Computed values

Within PBEsol+DMFT, the (11-20) surface of Nb4ZnSnC2 [P-6m2] (4.8 Å film) is found to have a largest persistent d-electron local moment in the paramagnet of 0.112 Bohr magnetons, a largest instantaneous d-electron local moment of 1.708 Bohr magnetons and a QP mass enhancement of 1.092.